DFT results

rhombohedral SrBi₂O₄ (space group R3̄m), tin incorporated on the bismuth sublattice (SnBi), substitution level 1/8 / LDA (remark: doubtful: it includes the strain energy of another functional's geometry) / substitution energy E_sub: -0.10 eV
orthorhombic Y₃VO₇ (space group C222₁), neutral yttrium monovacancy (v_Y) (6-fold site), vs. pure elements, 44 atoms/cell / r2SCAN+rVV10 / formation energy: 14.31 eV
tetragonal LiCdPSe₄ (space group I4̄), neutral cadmium-on-lithium antisite (CdLi), vs. pure elements, 35 atoms/cell / MACE-MPA-0+D3(BJ) (machine-learned potential) / formation energy: 1.16 eV
Cu5Zn2Al (space group I4/mmm), (100) surface, 9.3 Å film / HSE06 (remark: doubtful: it includes the strain energy of another functional's geometry) / surface formation energy: 1.35 J/m²
Zn6S5Se (space group Pm), neutral S interstitial, 24-atom cell / HSE06 / largest displacement of a host atom: 1.261 Å
monoclinic Y₂ZnGeN₄ (space group Pm), carbon incorporated on the nitrogen sublattice (CN) (next to 2 Ge), substitution level 1/16 / r2SCAN / substitution energy E_sub: 2.47 eV
monoclinic ordered CdGeP₀.₅As₁.₅ (space group C2) / PET-MAD-S 1.6+D3(BJ) (machine-learned potential) / bulk modulus: 66 GPa
tetragonal Sc₅IrPt₄ (space group P4/mmm), (101) surface, thickness t = 12.8 Å / BEEF-vdW (remark: doubtful) / density of electronic states g(E) within roughly 0.2 eV on either side of the Fermi level: 0.557 states/eV per atom
LaAg2Sn (space group P63/mmc), (10-10) surface, 12.4 Å film / r2SCAN+SOC / density of electronic states g(E) within roughly 0.2 eV on either side of the Fermi level: 0.562 states/eV per atom
orthorhombic LaMn₂SiN (space group Cmcm) / PBEsol+DMFT (remark: not the ground state) / largest screened d-shell local moment in the paramagnetic phase: 1.528 μ_B / maximum instantaneous local moment of a d shell: 2.482 μ_B / quasiparticle mass enhancement: 3.135
Ni6InSn (space group P4/mmm), neutral In vacancy, 32-atom cell, from the pure elements / LDA (remark: doubtful: it includes the strain energy of another functional's geometry) / formation energy: 3.59 eV
orthorhombic Y₂PtSi (space group Amm2) / PBEsol / atomic volume: 21.6 Å³ per atom
V4Al5 (space group I4/mmm), (001) surface, 3.5 Å film / PBEsol / calculated energy gap: 0.00 eV
ZrIBr2 (space group Amm2), Se substituting for I, 1 in 8 / MS1 (remark: doubtful: it includes the strain energy of another functional's geometry) / substitution energy E_sub: -0.35 eV
RbNbAsO5Cl (space group P4/nmm), (100) surface, 6.7 Å film / HSE06 / average nearest-neighbor distance: 1.881 Å / height difference between the highest and lowest nuclei in the film: 7.325 Å / shortest interatomic contact: 1.620 Å
Y3Cu4Si2 (space group C2/m), (001) surface, 23.0 Å film / r2SCAN+SOC (remark: doubtful: it includes the strain energy of another functional's geometry) / surface formation energy: 1.29 J/m²
monoclinic CdHg₂S₃ (space group Cm), neutral mercury-on-sulfur antisite (HgS) (next to 1 Cd and 3 Hg), vs. pure elements, 30 atoms/cell / PBEsol / formation energy: 2.41 eV
hexagonal Sc₆Sb₂P (space group P6̄2m) / vdW-DF-cx / elastic constant C33: 143.2 GPa / elastic constant C44: 64.61 GPa / isotropic Poisson ratio (VRH): 0.236
hexagonal Ta₂NiAl₃ (space group P6₃/mmc), (101̄0) surface, thickness t = 8.8 Å / r2SCAN / work function Φ: 4.19 eV
tetragonal K₂CdGeSe₄ (space group I4̄), (100) surface, thickness t = 3.8 Å / r2SCAN / ionization energy: 5.40 eV
cubic TaMoNiAl (space group F4̄3m) / r2SCAN / atomic volume: 14.7 Å³ per atom
orthorhombic USeTe (space group Pnma), (110) surface, thickness t = 3.7 Å / LDA (remark: doubtful: it includes the strain energy of another functional's geometry) / surface formation energy: 0.73 J/m²
monoclinic ordered Cd₀.₄Hg₀.₆Se₀.₄Te₀.₆ (space group Cm), neutral tellurium monovacancy (VTe) (next to 4 Cd), vs. pure elements, 30 atoms/cell / r2SCAN / formation energy: 2.74 eV
VGa3 (space group I4/mmm), (100) surface, 5.5 Å film / r2SCAN (remark: doubtful: the cell may not be fully relaxed) / density of electronic states g(E) within roughly 0.2 eV on either side of the Fermi level: 0.607 states/eV per atom / spin polarisation of the electronic states near the Fermi level: -8.24 % / maximum local spin moment: 1.932 μ_B